[r2SCAN] m-HfO₂, (Si_Hf + W_Hf) complex, net spin 1 μB at charge -1 and 2 μB at charge -2, in a metastable form at charge -2 (remark: may be a broken-symmetry spin state; such values missed their lab check): relaxation energy (charge -1, from the geometry of charge -2) = 1.02 eV, Huang Rhys factor (charge -1, from the geometry of charge -2) = 19, effective phonon energy (charge -1, along the -1/-2 configuration coordinate) = 46 meV, relaxation energy (charge -2, from the geometry of charge -1) = 0.78 eV, Huang Rhys factor (charge -2, from the geometry of charge -1) = 16, effective phonon energy (charge -2, along the -1/-2 configuration coordinate) = 40 meV